DFT results

r2SCAN+rVV10 gives one Ar atom in non-crystalline La2Si2O7 (at one cell's bottleneck, in a ring of 2 La, 2 Si and 4 O atoms, centred 1.89 Å from the nearest atom of the undisturbed glass, closest contact Ar to O 2.49 Å) (remark: a learned potential made the glass; bonds of the glass change) a length of the hop over the barrier of 5.7 Å, a largest net move of an atom of the glass in the hop over the barrier of 1.1 Å, a barrier of that single hop from its shallower side (at coarser settings) of 1.22 eV and a barrier of that single hop from its deeper side (at coarser settings) of 2.37 eV.
r2SCAN+rVV10 predicts that one H2O molecule in non-crystalline Si2N2O (at one cell's bottleneck, in a ring of 6 Si, 4 N and 2 O atoms, centred 1.89 Å from the nearest atom of the undisturbed glass, closest contact H to O 1.29 Å) (remark: a learned potential made the glass; for the intact gas, which may also react with the glass) has a length of the hop over the barrier of 3.7 Å, a largest net move of an atom of the glass in the hop over the barrier of 0.2 Å, a barrier of that single hop from its shallower side (at coarser settings) of 2.85 eV and a barrier of that single hop from its deeper side (at coarser settings) of 3.53 eV.
r2SCAN+rVV10 gives one He atom in amorphous Ta3N5 (at one cell's bottleneck, in a ring of 4 Ta and 4 N atoms, centred 1.66 Å from the nearest atom of the undisturbed glass, closest contact He to N 1.94 Å) (remark: a learned potential made the glass) a length of the hop over the barrier of 3.8 Å, a largest net move of an atom of the glass in the hop over the barrier of 0.1 Å, a barrier of that single hop from its shallower side (at coarser settings) of 1.09 eV and a barrier of that single hop from its deeper side (at coarser settings) of 1.67 eV.
r2SCAN+rVV10 gives one Ne atom in amorphous GeS2 (at one cell's bottleneck, centred 2.69 Å from the nearest atom of the undisturbed glass, closest contact Ne to S 2.78 Å) (remark: a learned potential made the glass; the top is approximate, as no saddle converged) a length of the hop over the barrier of 3.4 Å, a largest net move of an atom of the glass in the hop over the barrier of 0.4 Å, a barrier of that single hop from its shallower side (at coarser settings) of 0.11 eV and a barrier of that single hop from its deeper side (at coarser settings) of 0.12 eV.
r2SCAN+rVV10 gives one NH3 molecule in non-crystalline As2Se3 (at the bottleneck of one simulation cell, centered 1.48 Å from the nearest atom of the unperturbed glass, shortest guest–host contact H···Se 2.31 Å) (remark: a learned potential made the glass; one of the path's saddles is unconfirmed, so the barrier may be too low; a lower path may be missing) a length of the hop over the barrier of 1.9 Å, a largest net move of an atom of the glass in the hop over the barrier of 0.8 Å, a barrier of that single hop from its shallower side (at coarser settings) of 0.29 eV and a barrier of that single hop from its deeper side (at coarser settings) of 0.48 eV.
r2SCAN+rVV10 gives one He atom in amorphous MgSiO3 (at one cell's bottleneck, in a ring of 3 Mg, 3 Si and 6 O atoms, centred 1.73 Å from the nearest atom of the undisturbed glass, closest contact He to Mg 1.93 Å) (remark: a learned potential made the glass) a length of the hop over the barrier of 4.4 Å, a largest net move of an atom of the glass in the hop over the barrier of 0.3 Å, a barrier of that single hop from its shallower side (at coarser settings) of 0.38 eV and a barrier of that single hop from its deeper side (at coarser settings) of 1.13 eV.
r2SCAN+rVV10 predicts that one N2 molecule in non-crystalline Sc2O3 (at one cell's bottleneck, in a ring of 5 Sc and 5 O atoms, centred 1.62 Å from the nearest atom of the undisturbed glass, closest contact N to O 2.15 Å) (remark: a learned potential made the glass; bonds of the glass change; for the intact gas, which may also react with the glass; the gas is partly an ion, which semilocal DFT favours; a lower path may be missing) has a length of the hop over the barrier of 1.3 Å, a largest net move of an atom of the glass in the hop over the barrier of 1.6 Å, a barrier of that single hop from its shallower side (at coarser settings) of 0.06 eV and a barrier of that single hop from its deeper side (at coarser settings) of 0.62 eV.
r2SCAN+rVV10 predicts that one HF molecule in amorphous GeO2 (at one cell's bottleneck, in a ring of 9 Ge and 9 O atoms, centred 2.08 Å from the nearest atom of the undisturbed glass, closest contact H to O 2.19 Å) (remark: a learned potential made the glass) has a length of the hop over the barrier of 2.2 Å, a largest net move of an atom of the glass in the hop over the barrier of 0.6 Å, a barrier of that single hop from its shallower side (at coarser settings) of 0.20 eV and a barrier of that single hop from its deeper side (at coarser settings) of 0.21 eV.